| Compound | Theory | Remark | Result |
|---|---|---|---|
| arsenic-tellurium-selenium glass (26 at.% As, 50 at.% Te and 24 at.% Se) | r²SCAN+rVV10 | a learned potential made the glass | harmonic heat capacity (100 K) 0.191 J/(g K); harmonic heat capacity (150 K) 0.216 J/(g K); harmonic heat capacity (200 K) 0.227 J/(g K); harmonic heat capacity (250 K) 0.233 J/(g K); harmonic heat capacity (300 K) 0.236 J/(g K); harmonic heat capacity (400 K) 0.239 J/(g K) |
| Al₂₆.₁Si₁₄.₁O₄₄.₉N₁₅ glass | r²SCAN+rVV10 | a learned potential made the glass | harmonic heat capacity (500 K) 0.994 J/(g K); harmonic heat capacity (600 K) 1.05 J/(g K) |
| C:H glass (57 at.% C and 43 at.% H, mass density 1.825 g cm⁻³) | r²SCAN+rVV10 | a learned potential made the glass | harmonic heat capacity (100 K) 0.236 J/(g K); harmonic heat capacity (150 K) 0.424 J/(g K); harmonic heat capacity (200 K) 0.616 J/(g K); harmonic heat capacity (250 K) 0.814 J/(g K); harmonic heat capacity (300 K) 1.01 J/(g K); harmonic heat capacity (400 K) 1.39 J/(g K) |
| antimony-selenium glass (24 at.% Sb and 76 at.% Se) | r²SCAN+rVV10 | a learned potential made the glass | harmonic heat capacity (100 K) 0.212 J/(g K); harmonic heat capacity (150 K) 0.243 J/(g K); harmonic heat capacity (200 K) 0.257 J/(g K); harmonic heat capacity (250 K) 0.265 J/(g K); harmonic heat capacity (300 K) 0.269 J/(g K); harmonic heat capacity (400 K) 0.273 J/(g K) |
| amorphous Ge31As25Sb13Te31 | r²SCAN+rVV10 | a learned potential made the glass | harmonic heat capacity (500 K) 0.254 J/(g K); harmonic heat capacity (600 K) 0.256 J/(g K) |
| germanium-silicon-arsenic-selenium glass (28 at.% Ge, 24 at.% Si, 8 at.% As and 40 at.% Se) | r²SCAN+rVV10 | a learned potential made the glass | harmonic heat capacity (100 K) 0.226 J/(g K); harmonic heat capacity (150 K) 0.284 J/(g K); harmonic heat capacity (200 K) 0.318 J/(g K); harmonic heat capacity (250 K) 0.338 J/(g K); harmonic heat capacity (300 K) 0.351 J/(g K); harmonic heat capacity (400 K) 0.365 J/(g K) |
| Hf₁₁.₂Al₁₀.₉Ti₇.₆Y₆.₅O₆₃.₈ glass | r²SCAN+rVV10 | a learned potential made the glass | harmonic heat capacity (500 K) 0.513 J/(g K); harmonic heat capacity (600 K) 0.533 J/(g K) |
| amorphous Ge23In12Se65 | r²SCAN+rVV10 | a learned potential made the glass | harmonic heat capacity (500 K) 0.299 J/(g K); harmonic heat capacity (600 K) 0.301 J/(g K) |
| amorphous Co59Y25B16 | r2SCAN | a learned potential made the glass | harmonic heat capacity (100 K) 0.234 J/(g K); harmonic heat capacity (150 K) 0.303 J/(g K); harmonic heat capacity (200 K) 0.341 J/(g K); harmonic heat capacity (250 K) 0.365 J/(g K); harmonic heat capacity (300 K) 0.380 J/(g K); harmonic heat capacity (400 K) 0.397 J/(g K) |
| germanium-silicon-tellurium glass (18 at.% Ge, 12 at.% Si and 70 at.% Te) | r²SCAN+rVV10 | a learned potential made the glass | harmonic heat capacity (100 K) 0.176 J/(g K); harmonic heat capacity (150 K) 0.201 J/(g K); harmonic heat capacity (200 K) 0.214 J/(g K); harmonic heat capacity (250 K) 0.221 J/(g K); harmonic heat capacity (300 K) 0.225 J/(g K); harmonic heat capacity (400 K) 0.229 J/(g K) |
| Si₂₁.₄Mg₁₂.₂Al₄.₆O₆₁.₈ glass | r²SCAN+rVV10 | a learned potential made the glass | harmonic heat capacity (100 K) 0.271 J/(g K); harmonic heat capacity (150 K) 0.439 J/(g K); harmonic heat capacity (200 K) 0.579 J/(g K); harmonic heat capacity (250 K) 0.693 J/(g K); harmonic heat capacity (300 K) 0.786 J/(g K); harmonic heat capacity (400 K) 0.920 J/(g K) |
| Zn₂₈.₈In₁₁Ga₅.₉O₅₄.₂ glass | r²SCAN+rVV10 | a learned potential made the glass | harmonic heat capacity (500 K) 0.514 J/(g K); harmonic heat capacity (600 K) 0.528 J/(g K) |
| In₁₈.₅Ga₁₂.₃Sn₇.₇O₆₁.₅ glass | r²SCAN+rVV10 | a learned potential made the glass | harmonic heat capacity (100 K) 0.172 J/(g K); harmonic heat capacity (150 K) 0.252 J/(g K); harmonic heat capacity (200 K) 0.314 J/(g K); harmonic heat capacity (250 K) 0.360 J/(g K); harmonic heat capacity (300 K) 0.393 J/(g K); harmonic heat capacity (400 K) 0.436 J/(g K) |
| a-LaHfOxNy (La:Hf = 62:38, O:N = 90:10) | r²SCAN+rVV10 | a learned potential made the glass | harmonic heat capacity (500 K) 0.335 J/(g K); harmonic heat capacity (600 K) 0.343 J/(g K) |
| Zn₃₈Mg₁₂O₅₀ glass | r²SCAN+rVV10 | a learned potential made the glass | harmonic heat capacity (100 K) 0.248 J/(g K); harmonic heat capacity (150 K) 0.360 J/(g K); harmonic heat capacity (200 K) 0.447 J/(g K); harmonic heat capacity (250 K) 0.509 J/(g K); harmonic heat capacity (300 K) 0.553 J/(g K); harmonic heat capacity (400 K) 0.607 J/(g K) |
| Si:H glass (92.9 at.% Si and 7.1 at.% H, mass density 2.4 g cm⁻³) | r²SCAN+rVV10 | a learned potential made the glass | harmonic heat capacity (100 K) 0.301 J/(g K); harmonic heat capacity (150 K) 0.465 J/(g K); harmonic heat capacity (200 K) 0.590 J/(g K); harmonic heat capacity (250 K) 0.678 J/(g K); harmonic heat capacity (300 K) 0.739 J/(g K); harmonic heat capacity (400 K) 0.813 J/(g K) |
| Al₂₁.₅B₁₀.₂Si₇.₄O₅₇.₈N₃ glass | r²SCAN+rVV10 | a learned potential made the glass | harmonic heat capacity (100 K) 0.253 J/(g K); harmonic heat capacity (150 K) 0.421 J/(g K); harmonic heat capacity (200 K) 0.568 J/(g K); harmonic heat capacity (250 K) 0.693 J/(g K); harmonic heat capacity (300 K) 0.796 J/(g K); harmonic heat capacity (400 K) 0.948 J/(g K) |
| tin-arsenic-tellurium glass (11 at.% Sn, 14 at.% As and 75 at.% Te) | r²SCAN+rVV10 | a learned potential made the glass | harmonic heat capacity (500 K) 0.207 J/(g K); harmonic heat capacity (600 K) 0.208 J/(g K) |
| BCN:H glass (20 at.% B, 27 at.% C, 18 at.% N and 35 at.% H, mass density 2.820 g cm⁻³) | r²SCAN+rVV10 | a learned potential made the glass; the glass is under strong stress | harmonic heat capacity (500 K) 1.50 J/(g K); harmonic heat capacity (600 K) 1.75 J/(g K) |
| germanium-antimony-phosphorus-tellurium glass (23 at.% Ge, 28 at.% Sb, 14 at.% P and 35 at.% Te) | r²SCAN+rVV10 | a learned potential made the glass | harmonic heat capacity (100 K) 0.186 J/(g K); harmonic heat capacity (150 K) 0.213 J/(g K); harmonic heat capacity (200 K) 0.227 J/(g K); harmonic heat capacity (250 K) 0.234 J/(g K); harmonic heat capacity (300 K) 0.239 J/(g K); harmonic heat capacity (400 K) 0.243 J/(g K) |
| Hf₂₆.₃Si₈.₈O₅₄.₅N₁₀.₄ glass | r²SCAN+rVV10 | a learned potential made the glass | harmonic heat capacity (500 K) 0.362 J/(g K); harmonic heat capacity (600 K) 0.377 J/(g K) |
| gallium-selenium-sulfur glass (12 at.% Ga, 53 at.% Se and 35 at.% S) | r²SCAN+rVV10 | a learned potential made the glass | harmonic heat capacity (100 K) 0.257 J/(g K); harmonic heat capacity (150 K) 0.313 J/(g K); harmonic heat capacity (200 K) 0.345 J/(g K); harmonic heat capacity (250 K) 0.364 J/(g K); harmonic heat capacity (300 K) 0.375 J/(g K); harmonic heat capacity (400 K) 0.388 J/(g K) |
| Hf₂₀.₄La₇.₆Ti₆.₆O₆₅.₄ glass | r²SCAN+rVV10 | a learned potential made the glass | harmonic heat capacity (100 K) 0.136 J/(g K); harmonic heat capacity (150 K) 0.201 J/(g K); harmonic heat capacity (200 K) 0.251 J/(g K); harmonic heat capacity (250 K) 0.289 J/(g K); harmonic heat capacity (300 K) 0.316 J/(g K); harmonic heat capacity (400 K) 0.350 J/(g K) |
| non-crystalline iron-silicon-boron (62 at.% Fe, 12 at.% Si and 26 at.% B) | r2SCAN | a learned potential made the glass | harmonic heat capacity (100 K) 0.236 J/(g K); harmonic heat capacity (150 K) 0.347 J/(g K); harmonic heat capacity (200 K) 0.421 J/(g K); harmonic heat capacity (250 K) 0.470 J/(g K); harmonic heat capacity (300 K) 0.504 J/(g K); harmonic heat capacity (400 K) 0.544 J/(g K) |